Relaxed structures from a DFT study of an ordered monolayer of the phosphonic acid C11H25O4P (R-PO(OH)2 → RPO3H* + ½ H2, R = 11-hydroxyundecyl) on bare RuAl(110)

They can include metastable forms, forms that only their symmetry keeps from distorting, and reference structures, such as a clean host or a free molecule. Many lattices were held, and may come from another functional. Learned potentials proposed many of the starting structures, and made any amorphous part.

A slab (8 Al, 11 C, 24 H, 4 O, 1 P and 8 Ru atoms), relaxed in rev-vdW-DF2 with the first 8 atoms held:
56
Lattice="-2.9768 4.2098 0 -2.9768 -4.2098 0 0 0 42" pbc="T T F"
Ru -2.977 -2.105 1
Al -4.465 0 1
Al -1.488 0 1
Ru -2.977 2.105 1
Al -1.488 -2.105 3.105
Ru -2.977 0 3.105
Ru 0 0 3.105
Al -1.488 2.105 3.105
Ru -2.999 -2.087 5.234
Al -4.503 0.012 5.201
Al -1.458 -0.008 5.211
Ru -2.949 2.088 5.214
Ru -3.007 0.038 7.239
Al -4.45 2.103 7.237
Ru -2.992 4.176 7.377
Al -1.488 2.094 7.451
O -3.675 -1.572 9.133
O -0.18 0.172 9.681
P -3.066 -2.583 10.142
H -1.198 -1.277 10.116
O -1.541 -2.176 10.408
H -3.891 -0.195 11.489
H -2.03 1.713 11.482
C -3.934 -2.346 11.704
C -3.678 -0.945 12.272
H -3.624 -3.136 12.411
H -2.604 -0.844 12.518
H -4.364 1.514 13.264
H -2.609 3.502 13.271
C -4.508 -0.628 13.516
C -4.197 0.765 14.062
H -4.322 -1.386 14.301
H -3.117 0.827 14.303
H -1.872 -0.926 15.013
H -3.112 -3.125 15.069
C -5.007 1.147 15.3
C -1.696 -1.666 15.818
H -3.589 2.601 16.041
H -4.831 0.404 16.102
H -3.571 -1.305 16.834
H -2.292 0.87 16.757
C -2.488 -1.26 17.06
C -2.127 0.134 17.569
H -1.046 0.176 17.799
H -2.321 -2.003 17.863
H -2.703 2.693 18.45
H -4 0.518 18.587
C -2.916 0.565 18.805
C -2.545 1.972 19.272
H -1.468 1.997 19.524
H -2.732 -0.153 19.626
H -1.461 -1.877 20.263
C -3.359 2.424 20.476
O -3.157 3.811 20.806
H -5.202 -0.283 21.07
H -3.136 1.782 21.352

A slab (8 Al, 11 C, 24 H, 4 O, 1 P and 8 Ru atoms), relaxed in rev-vdW-DF2 with the first 8 atoms held:
56
Lattice="5.9535 0 0 0 4.2098 0 0 0 42" pbc="T T F"
Al 1.488 0 1
Al 4.465 0 1
Ru 0 2.105 1
Ru 2.977 2.105 1
Ru 0 0 3.105
Ru 2.977 0 3.105
Al 1.488 2.105 3.105
Al 4.465 2.105 3.105
Ru 0.019 2.102 5.228
Ru 2.956 2.105 5.223
Al 1.466 4.207 5.207
Al 4.479 4.207 5.178
Ru 2.991 4.203 7.223
Al 4.477 2.107 7.286
Ru 5.931 4.2 7.353
Al 1.492 2.109 7.488
O 1.733 1.928 9.378
O 5.935 0.076 9.538
H 2.268 3.154 10.119
P 1.127 0.781 10.248
O 2.348 4.043 10.616
H 4.929 2.737 11.269
H 4.436 1.119 11.798
C 0.628 1.436 11.852
C 5.143 1.942 12.007
H 1.35 2.233 12.102
H 0.815 0.618 12.571
H 3.154 3.61 13.058
C 4.953 2.469 13.435
H 5.625 3.334 13.594
H 2.868 1.987 13.71
C 3.526 2.873 13.795
H 5.297 1.695 14.152
H 1.581 0.341 14.87
C 3.413 3.449 15.207
H 4.063 0.131 15.293
H 1.337 2.928 15.528
C 1.985 3.823 15.603
H 3.813 2.714 15.934
H 0.03 1.281 16.644
C 1.872 0.207 17.007
H 2.507 1.11 17.076
H 5.754 3.873 17.315
C 0.437 0.567 17.388
H 2.282 3.701 17.747
H 4.408 2.232 18.348
C 0.293 1.173 18.786
H 0.927 2.078 18.86
H 4.165 0.624 19.056
C 4.796 1.531 19.112
H 0.688 0.458 19.535
C 4.614 2.174 20.481
H 5.237 3.079 20.569
O 3.263 2.618 20.703
H 2.696 1.825 20.758
H 4.929 1.477 21.283

A slab (8 Al, 11 C, 24 H, 4 O, 1 P and 8 Ru atoms), relaxed in rev-vdW-DF2 with the first 8 atoms held:
56
Lattice="-2.9768 4.2098 0 -2.9768 -4.2098 0 0 0 42" pbc="T T F"
Ru -2.977 -2.105 1
Al -4.465 0 1
Al -1.488 0 1
Ru -2.977 2.105 1
Al -1.488 -2.105 3.105
Ru -2.977 0 3.105
Ru 0 0 3.105
Al -1.488 2.105 3.105
Ru -2.978 -2.118 5.203
Al -4.443 0.002 5.232
Al -1.51 0.001 5.238
Ru -2.975 2.12 5.214
Al -4.441 -2.064 7.282
Al -1.511 -2.135 7.267
Ru -2.946 0.02 7.419
Ru -0.024 -0.014 7.351
O -0.125 -0.071 9.449
O -2.723 0.225 9.613
H -3.863 1.636 10.113
P -1.424 -0.362 10.205
O -1.624 -1.946 10.361
H -4.113 -1.864 11.345
C -1.191 0.233 11.893
H -0.124 0.034 12.088
C -1.5 1.708 12.171
H -2.595 1.851 12.227
H -1.768 -0.421 12.569
H -3.933 0.064 13.13
H -2.723 -2.175 13.378
C -3.82 -2.073 13.488
C -4.156 -0.655 13.945
H -5.244 -0.571 14.13
H -1.127 1.426 14.289
H -3.492 1.89 14.879
H -2.309 -0.336 15.029
C -3.398 -0.246 15.209
C -3.72 1.168 15.688
H -4.808 1.257 15.87
H -3.625 -0.967 16.019
H -3.049 3.699 16.636
H -1.87 1.476 16.77
C -2.959 1.563 16.953
C -3.281 2.974 17.44
H -1.396 -1.147 17.608
H -3.186 0.836 17.757
H -2.609 -2.915 18.345
H -4.42 -0.923 18.545
C -2.532 3.377 18.712
C -2.862 -3.619 19.161
H -0.974 0.703 19.327
H -2.754 2.661 19.528
H -1.888 -1.254 20.16
H -4.02 0.834 20.331
C -5.108 1.016 20.431
O -2.391 -1.822 20.773
H -5.454 0.423 21.293

A slab (20 Al, 22 C, 48 H, 8 O, 2 P and 20 Ru atoms), relaxed in rev-vdW-DF2 with the first 20 atoms held:
120
Lattice="2.9768 8.4196 0 -5.9535 4.2098 0 0 0 42" pbc="T T F"
Ru -2.977 2.105 1
Ru 0 2.105 1
Al -4.465 4.21 1
Al -1.488 4.21 1
Al 1.488 4.21 1
Ru -2.977 6.315 1
Ru 0 6.315 1
Al -1.488 8.42 1
Al 1.488 8.42 1
Ru -2.977 10.524 1
Ru 0 0 3.105
Al -1.488 2.105 3.105
Ru -2.977 4.21 3.105
Ru 0 4.21 3.105
Al -4.465 6.315 3.105
Al -1.488 6.315 3.105
Al 1.488 6.315 3.105
Ru -2.977 8.42 3.105
Ru 0 8.42 3.105
Al -1.488 10.524 3.105
Ru -2.995 2.125 5.197
Ru -0.001 2.123 5.207
Al -4.48 4.229 5.236
Al -1.485 4.213 5.246
Ru -2.981 6.301 5.206
Ru 0.026 6.3 5.201
Al -4.459 8.406 5.249
Al -1.499 8.413 5.167
Al 1.498 8.434 5.165
Ru -2.981 10.525 5.273
Al -1.533 2.131 7.249
Al -1.452 6.267 7.227
Ru -0.001 8.396 7.197
Al -4.477 6.32 7.316
Ru -2.877 8.341 7.322
Ru 2.873 8.478 7.308
Al -1.453 10.567 7.346
Ru -2.997 4.238 7.395
Ru -0.02 4.183 7.441
Al 1.468 6.23 7.394
O 2.047 7.13 9.054
O -1.892 9.832 9.092
O -0.312 3.997 9.598
O -2.913 4.093 9.585
H -1.683 6.581 9.886
P -2.853 10.667 9.993
H -4.173 3.681 10.313
P -1.585 4.423 10.314
H 1.597 4.77 10.439
O -1.555 5.995 10.674
O -2.035 11.724 10.81
H -2.31 1.764 11.01
C -3.753 9.618 11.115
H -0.637 1.776 11.588
H 1.475 6.052 11.643
H -2.052 8.335 11.608
H -4.14 6.996 11.686
C -1.66 2.114 11.835
C -1.695 3.647 11.926
C -2.955 8.746 12.093
H 0.36 7.967 12.332
H -2.65 3.982 12.367
H -0.885 4.027 12.571
C -3.851 7.598 12.57
H -2.607 9.354 12.949
H 1.164 3.819 12.968
H 1.984 8.075 13.043
H -4.458 4.969 13.06
C 0.845 9.91 13.148
C 0.931 8.387 13.185
H -2.296 6.264 13.268
H -0.202 10.222 13.332
C -3.256 6.677 13.63
H -0.034 5.838 13.732
H -1.538 1.906 13.986
C -4.221 5.542 13.979
H -5.184 5.978 14.308
H -1.892 11.292 14.413
H 1.561 5.994 14.488
H -3.021 7.258 14.543
C 0.39 7.812 14.495
C 0.5 6.293 14.59
H -0.671 8.109 14.609
H -2.741 4.161 14.758
H -0.473 3.759 15.105
C -3.718 4.585 15.059
C -4.698 3.447 15.346
H 0.928 8.266 15.35
H -2.705 12.288 15.627
H -2.398 9.232 15.757
H 1.111 3.91 15.871
C -0.064 5.725 15.893
C 0.049 4.204 15.974
H -3.527 5.148 15.994
H -1.127 6.017 15.984
H -0.258 10.499 16.164
H -0.9 1.664 16.358
C -1.245 10.916 16.443
H 0.465 6.188 16.75
C -2.218 9.768 16.71
H -2.869 7.143 16.92
H -3.199 10.18 17.015
H -5.298 5.989 17.202
C -0.411 2.071 17.263
C -0.525 3.596 17.255
H -4.051 3.07 17.378
H -1.586 3.892 17.361
H -0.727 8.388 17.466
C -1.724 8.771 17.76
C -2.68 7.596 17.916
H -0.001 4.016 18.136
H -3.652 7.939 18.308
O 1.934 8.389 18.381
C -1.041 1.409 18.481
H 2.857 8.082 18.454
H -2.102 1.693 18.566
H -1.305 6.376 18.619
H -1.595 9.268 18.739
O -2.23 6.598 18.84
H -0.534 1.732 19.409

A slab (20 Al, 22 C, 48 H, 8 O, 2 P and 20 Ru atoms), relaxed in rev-vdW-DF2 with the first 20 atoms held:
120
Lattice="2.9768 8.4196 0 -5.9535 4.2098 0 0 0 42" pbc="T T F"
Ru -2.977 2.105 1
Ru 0 2.105 1
Al -4.465 4.21 1
Al -1.488 4.21 1
Al 1.488 4.21 1
Ru -2.977 6.315 1
Ru 0 6.315 1
Al -1.488 8.42 1
Al 1.488 8.42 1
Ru -2.977 10.524 1
Ru 0 0 3.105
Al -1.488 2.105 3.105
Ru -2.977 4.21 3.105
Ru 0 4.21 3.105
Al -4.465 6.315 3.105
Al -1.488 6.315 3.105
Al 1.488 6.315 3.105
Ru -2.977 8.42 3.105
Ru 0 8.42 3.105
Al -1.488 10.524 3.105
Ru -2.958 2.112 5.206
Ru -0.012 2.113 5.235
Al -4.451 4.221 5.218
Al -1.499 4.217 5.236
Ru -2.972 6.318 5.205
Ru 0.003 6.306 5.201
Al -4.453 8.415 5.229
Al -1.51 8.428 5.201
Al 1.492 8.429 5.176
Ru -2.987 10.537 5.224
Ru -0.006 8.389 7.224
Ru -0.008 4.221 7.339
Al -4.476 6.289 7.283
Al -1.491 6.308 7.306
Al 1.471 6.261 7.331
Ru 2.937 8.402 7.277
Al -1.45 10.503 7.257
Al -1.518 2.085 7.391
Ru -2.987 4.237 7.379
Ru -2.97 8.37 7.383
O 2.096 7.032 8.988
O -1.356 1.865 9.297
O -0.128 4.13 9.575
O -2.676 3.961 9.849
H 1.558 4.438 9.834
O -3.419 8.904 9.879
P -1.257 3.206 10.046
H -3.485 3.346 10.022
P -3.157 10.482 10.162
O -1.679 10.706 10.297
H -0.051 6.015 10.911
H 0.141 7.768 10.9
C 0.36 6.859 11.491
C 1.881 6.711 11.655
H -0.068 2.24 11.787
C -0.975 2.873 11.793
H 0.298 9.929 11.881
H 2.326 7.657 12.014
H -2.283 6.241 12.203
H -2.104 7.996 12.226
H -0.69 3.826 12.275
H -3.579 3.805 12.383
H -3.83 10.151 12.411
C -2.13 2.196 12.55
C -1.849 7.076 12.788
C -0.329 6.925 12.856
C -3.104 3.196 13.174
H -1.699 1.573 13.355
H -0.083 6.006 13.427
H 0.093 7.764 13.445
H -1.766 10.227 13.361
H -4.295 8.156 13.635
H -4.443 6.392 13.654
H -2.538 3.901 13.815
H -5.63 4.115 13.91
C -1.205 10.928 14.007
C -2.474 7.119 14.183
C -3.997 7.248 14.197
H -2.187 6.201 14.735
C -2.17 11.901 14.681
H -2.035 7.962 14.752
H -0.721 10.301 14.783
H 2.154 6.279 14.862
H -0.629 2.476 15.112
H -0.395 4.231 15.114
H -4.582 4.174 15.333
H 1.268 8.601 15.407
C -3.244 11.198 15.508
C -4.572 7.316 15.613
C -0.134 3.301 15.659
H -4.307 6.392 16.164
H 0.094 6.522 16.198
C 1.718 7.94 16.175
H -4.087 8.15 16.157
H -2.754 10.582 16.288
H -2.758 2.924 16.539
H -2.369 4.651 16.557
H -0.875 8.774 16.801
C 0.606 7.198 16.913
H 2.264 8.601 16.875
C -0.7 3.381 17.078
C -2.196 3.698 17.091
H -1.98 6.605 17.456
H -0.507 2.426 17.605
H -0.153 4.154 17.65
C -0.441 8.101 17.566
H 1.053 6.541 17.685
H -3.107 8.777 18.031
C -1.553 7.282 18.221
H 0.044 8.755 18.317
O -4.074 4.46 18.391
C -2.768 3.832 18.491
H -3.849 6.492 18.783
C -2.693 8.101 18.81
H -2.865 2.839 18.968
H -1.127 6.639 19.012
H -2.106 4.452 19.123
H -4.533 4.346 19.244
O -3.726 7.278 19.361
H -2.333 8.738 19.637

A slab (20 Al, 22 C, 48 H, 8 O, 2 P and 20 Ru atoms), relaxed in rev-vdW-DF2 with the first 20 atoms held:
120
Lattice="-8.9303 8.4196 0 -2.9768 -4.2098 0 0 0 42" pbc="T T F"
Ru -2.977 -2.105 1
Al -4.465 0 1
Al -1.488 0 1
Ru -8.93 2.105 1
Ru -5.954 2.105 1
Ru -2.977 2.105 1
Al -10.419 4.21 1
Al -7.442 4.21 1
Al -4.465 4.21 1
Ru -8.93 6.315 1
Al -4.465 -2.105 3.105
Al -1.488 -2.105 3.105
Ru -5.954 0 3.105
Ru -2.977 0 3.105
Ru 0 0 3.105
Al -7.442 2.105 3.105
Al -4.465 2.105 3.105
Ru -8.93 4.21 3.105
Ru -5.954 4.21 3.105
Al -7.442 6.315 3.105
Ru -3.012 -2.119 5.227
Al -4.456 0.004 5.151
Al -1.488 -0.019 5.23
Ru -8.901 2.121 5.225
Ru -5.96 2.101 5.23
Ru -2.966 2.1 5.239
Al -10.435 4.204 5.219
Al -7.42 4.22 5.229
Al -4.488 4.204 5.194
Ru -8.925 6.303 5.192
Al -1.497 -2.107 7.212
Ru -5.909 0.027 7.214
Ru -3.077 0.026 7.279
Al -4.457 2.171 7.341
Ru -8.914 4.251 7.338
Al -7.416 6.342 7.263
Al -7.429 2.089 7.426
Ru -5.949 4.219 7.376
Ru -8.945 8.367 7.395
Al -4.495 -2.167 7.456
O -3.889 -1.59 9.196
O -8.794 4.306 9.476
O -3.08 -3.997 9.59
O -7.449 2.099 9.59
O -6.198 4.273 9.734
H -8.178 1.436 9.836
H -1.283 -1.325 10.049
P -7.56 3.667 10.091
P -3.181 -2.582 10.166
O -1.789 -1.956 10.63
H -2.869 0.639 10.744
H -3.069 2.337 11.186
H -9.834 2.672 11.274
C -2.636 1.38 11.532
C -4.096 -2.68 11.71
C -7.894 3.497 11.863
H -5.149 0.264 12.008
H -9.901 4.282 11.953
C -9.41 3.302 12.08
H -0.714 0.651 12.242
H -7.311 2.634 12.229
H -3.858 -1.792 12.316
H -7.525 4.39 12.393
H -5.199 1.895 12.687
H -8.816 6.48 12.702
C -4.79 0.88 12.857
C -3.266 0.946 12.854
H -2.853 -0.046 13.127
C -9.792 2.681 13.423
H -4.298 3.963 13.441
H -6.426 5.857 13.475
C -8.333 6.889 13.612
H -2.938 1.633 13.658
H -8.678 7.938 13.685
H -1.884 -2.612 14.039
C -5.315 0.317 14.178
H -4.917 -0.709 14.312
C -6.835 0.289 14.306
H -7.223 1.324 14.257
H -9.312 3.225 14.258
H -8.515 5.067 14.763
C -8.832 6.123 14.835
H -6.309 3.352 14.908
H -1.732 -1.164 15.034
H -4.898 0.911 15.014
C -10.353 6.195 14.969
H -3.963 -3.272 15.334
H -3.95 2.808 15.647
C -4.326 3.847 15.608
C -5.843 3.848 15.784
H -6.212 4.89 15.779
H -8.353 6.513 15.755
H -10.632 4.37 16.103
C -10.921 5.435 16.168
C -3.512 -2.875 16.264
H -3.798 -1.805 16.295
H -8.29 2.706 16.283
H -6.841 0.167 16.464
H -3.071 0.291 16.544
H -5.949 2.119 17.094
C -6.321 3.16 17.064
H -10.46 5.818 17.101
C -7.845 3.177 17.18
H -8.191 4.227 17.203
H -0.839 -0.454 17.438
C -1.143 0.609 17.465
C -2.669 0.702 17.491
H -2.992 1.758 17.532
H -5.015 -0.478 17.785
H -5.877 3.662 17.943
H -3.706 -3.183 18.403
H -7.993 1.415 18.438
O -9.809 2.329 18.4
C -8.37 2.449 18.408
H -10.183 3.225 18.499
O -4.74 -0.03 18.608
H -2.922 -1.078 18.706
C -3.305 -0.038 18.661
H -8.028 2.95 19.333
H -3.046 0.451 19.613

A slab (20 Al, 22 C, 48 H, 8 O, 2 P and 20 Ru atoms), relaxed in rev-vdW-DF2 with the first 20 atoms held:
120
Lattice="-8.9303 8.4196 0 -2.9768 -4.2098 0 0 0 42" pbc="T T F"
Ru -2.977 -2.105 1
Al -4.465 0 1
Al -1.488 0 1
Ru -8.93 2.105 1
Ru -5.954 2.105 1
Ru -2.977 2.105 1
Al -10.419 4.21 1
Al -7.442 4.21 1
Al -4.465 4.21 1
Ru -8.93 6.315 1
Al -4.465 -2.105 3.105
Al -1.488 -2.105 3.105
Ru -5.954 0 3.105
Ru -2.977 0 3.105
Ru 0 0 3.105
Al -7.442 2.105 3.105
Al -4.465 2.105 3.105
Ru -8.93 4.21 3.105
Ru -5.954 4.21 3.105
Al -7.442 6.315 3.105
Ru -3.021 -2.122 5.235
Al -4.478 -0.007 5.155
Al -1.471 -0.035 5.171
Ru -8.903 2.119 5.22
Ru -5.955 2.103 5.227
Al -10.424 4.204 5.218
Al -7.423 4.217 5.238
Al -4.486 4.202 5.205
Ru -8.928 6.301 5.192
Ru -2.958 2.081 5.262
Al -1.52 -2.119 7.233
Ru -5.92 0.019 7.238
Ru -2.985 0.103 7.207
Ru -0.055 -0.048 7.35
Al -7.421 6.351 7.258
Al -7.435 2.097 7.409
Al -4.48 2.167 7.37
Ru -5.958 4.225 7.383
Ru -8.926 4.263 7.351
Al -4.411 -2.034 7.606
O -3.973 -1.887 9.437
O -0.149 -0.115 9.484
O -7.518 2.134 9.582
O -8.819 4.371 9.566
H -8.237 1.461 9.834
O -6.226 4.283 9.763
P -7.577 3.676 10.136
P -3.243 -3.001 10.231
H -9.979 5.414 10.238
O -1.797 -2.483 10.667
H -2.92 0.141 10.8
H -3.09 1.833 11.291
H -9.779 2.549 11.359
C -2.674 0.858 11.604
C -1.155 0.967 11.77
C -7.849 3.425 11.909
H -5.175 -0.304 12.068
H -9.88 4.12 12.127
H -0.756 0.031 12.198
H -7.213 2.574 12.213
C -9.345 3.158 12.177
H -3.863 -2.422 12.459
H -7.495 4.308 12.464
H -5.246 1.338 12.721
H -8.709 6.294 12.825
C -4.831 0.328 12.909
C -3.307 0.401 12.917
H -2.895 -0.594 13.178
C -9.667 2.473 13.505
H -4.332 3.391 13.486
H -6.289 5.653 13.503
H -2.985 1.078 13.734
C -8.203 6.671 13.737
H -8.544 7.717 13.848
H -10.674 5.573 14.137
C -5.365 -0.218 14.232
C -6.886 -0.257 14.343
H -7.282 0.772 14.262
H -9.165 2.99 14.343
H -4.961 -1.239 14.386
H -8.376 4.814 14.835
H -6.359 2.803 14.949
C -8.69 5.868 14.941
H -4.962 0.392 15.065
C -10.212 5.939 15.076
H -1.588 -1.42 15.16
H -0.854 0.685 15.416
H -4.003 2.289 15.716
C -4.385 3.325 15.653
C -5.902 3.322 15.816
H -6.273 4.362 15.783
H -8.209 6.227 15.871
H -10.504 4.094 16.173
H -8.355 2.2 16.333
C -10.787 5.159 16.258
C -3.378 -3.146 16.354
H -3.661 -2.077 16.401
H -6.909 -0.338 16.504
H -2.942 0.008 16.625
C -6.386 2.664 17.109
H -6.017 1.623 17.164
C -7.911 2.69 17.22
H -8.251 3.742 17.217
H -10.326 5.521 17.198
H -0.706 -0.743 17.499
C -1.01 0.32 17.542
C -2.537 0.409 17.575
H -2.863 1.463 17.63
H -4.881 -0.792 17.89
H -5.943 3.184 17.979
H -3.573 -3.488 18.487
H -8.097 0.953 18.508
C -8.45 1.995 18.462
O -6.915 6.119 18.454
H -10.243 2.814 18.554
O -4.596 -0.339 18.706
C -3.16 -0.346 18.742
H -2.776 -1.386 18.771
H -8.096 2.503 19.379
H -2.89 0.131 19.697

A slab (20 Al, 22 C, 48 H, 8 O, 2 P and 20 Ru atoms), relaxed in rev-vdW-DF2 with the first 20 atoms held:
120
Lattice="-8.9303 8.4196 0 -2.9768 -4.2098 0 0 0 42" pbc="T T F"
Ru -2.977 -2.105 1
Al -4.465 0 1
Al -1.488 0 1
Ru -8.93 2.105 1
Ru -5.954 2.105 1
Ru -2.977 2.105 1
Al -10.419 4.21 1
Al -7.442 4.21 1
Al -4.465 4.21 1
Ru -8.93 6.315 1
Al -4.465 -2.105 3.105
Al -1.488 -2.105 3.105
Ru -5.954 0 3.105
Ru -2.977 0 3.105
Ru 0 0 3.105
Al -7.442 2.105 3.105
Al -4.465 2.105 3.105
Ru -8.93 4.21 3.105
Ru -5.954 4.21 3.105
Al -7.442 6.315 3.105
Al -10.408 4.237 5.129
Ru -2.963 -2.092 5.212
Al -7.431 0.001 5.214
Al -1.524 0.015 5.185
Ru -8.945 2.117 5.245
Ru -5.966 2.093 5.204
Ru -2.983 2.112 5.202
Al -7.425 4.213 5.173
Al -4.473 0.002 5.255
Ru -8.915 6.338 5.3
Ru -8.957 4.118 7.197
Ru -8.899 8.388 7.173
Al -4.448 -2.104 7.266
Al -4.479 2.114 7.276
Ru -5.968 4.187 7.272
Al -1.541 -2.11 7.435
Ru -5.944 -0.019 7.442
Ru -2.957 0.034 7.378
Al -7.423 2.064 7.36
Al -7.432 6.237 7.589
O -10.226 5.791 9.231
O -7.76 6.446 9.442
O -5.617 -0.197 9.642
O -3.011 0.072 9.598
H -3.776 2.617 10.121
P -9.132 6.393 10.14
H -1.558 -0.291 10.213
P -4.357 0.422 10.267
O -4.547 2.012 10.324
O -0.651 -0.576 10.589
H -9.117 3.505 10.567
H -7.466 3.955 11.019
C -8.514 3.959 11.372
H -4.736 -2.203 11.478
C -8.983 5.4 11.624
H -3.023 -1.87 11.681
H -5.847 5.389 11.702
C -4.294 -0.136 11.98
C -4.018 -1.64 12.102
H -9.987 5.397 12.086
H -7.189 1.585 12.225
H -8.31 5.931 12.32
H -5.265 0.128 12.436
H -3.522 0.453 12.509
C -8.254 1.657 12.521
C -8.655 3.128 12.649
H -1.341 0.004 12.973
H -9.71 3.182 12.988
H -5.676 3.1 13.073
H -2.679 -3.749 13.397
C -4.105 -2.132 13.548
H -8.065 3.595 13.462
H -4.057 3.537 13.62
C -0.759 0.604 13.697
C -5.515 5.128 13.841
H -5.134 -1.968 13.922
C -5.131 3.648 13.865
H -6.586 5.221 14.112
H -3.451 -1.512 14.192
H -10.097 6.423 14.386
H -5.606 0.953 14.614
H -7.942 1.441 14.648
H -8.452 6.861 14.845
C -0.96 0.029 15.099
H -3.963 1.417 15.061
C -5.406 3.019 15.235
C -9.512 6.969 15.152
C -5.026 1.543 15.349
H -2.022 0.148 15.393
H -6.484 3.133 15.467
H -9.91 4.311 15.643
H -3.35 -3.608 15.841
H -4.868 3.596 16.012
H -5.466 -1.096 16.117
H -8.256 4.743 16.064
C -9.303 4.808 16.424
H -3.804 -0.661 16.531
C -9.707 6.28 16.502
C -5.243 0.959 16.749
H -1.833 -2.063 16.823
C -4.857 -0.519 16.84
H -6.717 6.313 16.768
H -6.303 1.071 17.043
H -8.01 2.502 17.116
H -9.115 6.798 17.28
H -4.665 1.549 17.489
C -9.033 2.558 17.532
H -2.265 1.197 17.712
C -9.433 4.022 17.729
H -6.393 4.17 17.936
H -10.472 4.088 18.1
C -5.039 -1.117 18.229
O -4.637 -2.5 18.28
H -8.803 4.484 18.513
H -6.086 -0.996 18.567
O -5.74 4.553 18.552
C -9.083 1.714 18.798
H -4.393 -0.603 18.96
H -7.11 5.983 19.263
H -8.354 2.08 19.538

A slab (20 Al, 22 C, 48 H, 8 O, 2 P and 20 Ru atoms), relaxed in rev-vdW-DF2 with the first 20 atoms held:
120
Lattice="-8.9303 8.4196 0 -2.9768 -4.2098 0 0 0 42" pbc="T T F"
Ru -2.977 -2.105 1
Al -4.465 0 1
Al -1.488 0 1
Ru -8.93 2.105 1
Ru -5.954 2.105 1
Ru -2.977 2.105 1
Al -10.419 4.21 1
Al -7.442 4.21 1
Al -4.465 4.21 1
Ru -8.93 6.315 1
Al -4.465 -2.105 3.105
Al -1.488 -2.105 3.105
Ru -5.954 0 3.105
Ru -2.977 0 3.105
Ru 0 0 3.105
Al -7.442 2.105 3.105
Al -4.465 2.105 3.105
Ru -8.93 4.21 3.105
Ru -5.954 4.21 3.105
Al -7.442 6.315 3.105
Al -10.407 4.239 5.128
Ru -2.963 -2.094 5.215
Al -7.431 0.002 5.212
Al -1.526 0.015 5.184
Ru -8.945 2.119 5.246
Ru -5.966 2.094 5.204
Ru -2.983 2.112 5.201
Al -7.424 4.215 5.173
Al -4.474 0.002 5.255
Ru -8.914 6.339 5.304
Ru -8.957 4.116 7.197
Ru -8.901 8.387 7.172
Al -4.45 -2.104 7.268
Al -4.479 2.114 7.276
Ru -5.967 4.191 7.269
Al -1.543 -2.117 7.443
Ru -5.945 -0.02 7.44
Ru -2.958 0.031 7.379
Al -7.42 2.066 7.362
Al -7.433 6.237 7.6
O -10.233 5.802 9.244
O -7.769 6.463 9.449
O -5.626 -0.195 9.642
O -3.022 0.073 9.599
H -3.785 2.624 10.118
H -1.567 -0.278 10.216
P -9.139 6.409 10.15
P -4.368 0.429 10.265
O -4.559 2.019 10.309
O -0.663 -0.56 10.596
H -9.124 3.518 10.619
H -7.47 3.977 11.052
C -8.515 3.986 11.411
H -4.755 -2.187 11.493
C -8.985 5.43 11.643
H -3.04 -1.859 11.685
H -5.832 5.428 11.777
C -4.304 -0.119 11.983
C -4.032 -1.624 12.111
H -9.986 5.434 12.11
H -7.176 1.633 12.3
H -8.309 5.972 12.329
H -5.272 0.151 12.44
H -3.528 0.471 12.505
C -8.241 1.705 12.593
C -8.646 3.176 12.703
H -1.352 0.023 12.991
H -9.7 3.231 13.046
H -5.661 3.161 13.152
H -2.689 -3.731 13.409
H -8.053 3.658 13.505
C -4.112 -2.11 13.56
C -0.768 0.624 13.712
H -4.042 3.6 13.702
H -5.139 -1.943 13.938
C -5.117 3.709 13.946
C -5.503 5.188 13.918
H -3.453 -1.491 14.198
H -6.575 5.282 14.187
H -10.09 6.445 14.41
H -5.59 1.016 14.677
H -7.93 1.506 14.721
H -8.449 6.892 14.879
C -0.966 0.055 15.116
H -3.949 1.477 15.136
C -9.512 6.997 15.178
C -5.393 3.077 15.313
H -2.029 0.171 15.41
C -5.013 1.601 15.419
H -6.472 3.19 15.544
H -9.9 4.338 15.676
H -3.358 -3.577 15.856
H -4.855 3.651 16.092
H -8.252 4.777 16.112
H -5.453 -1.042 16.159
C -9.303 4.841 16.462
C -9.714 6.311 16.529
H -3.795 -0.61 16.595
H -1.843 -2.035 16.842
C -5.237 1.007 16.813
H -9.694 2.135 16.814
C -4.852 -0.472 16.893
H -6.299 1.118 17.102
H -8.014 2.535 17.179
H -9.13 6.835 17.309
H -4.663 1.589 17.561
C -9.042 2.594 17.582
H -2.27 1.238 17.735
C -9.444 4.059 17.768
H -6.395 4.215 17.979
H -10.487 4.126 18.13
O -4.653 -2.465 18.321
C -5.051 -1.081 18.275
H -6.102 -0.959 18.601
H -8.821 4.524 18.556
O -5.764 4.594 18.621
C -9.108 1.757 18.852
H -4.413 -0.574 19.017
H -7.142 6.03 19.304
H -8.389 2.127 19.6
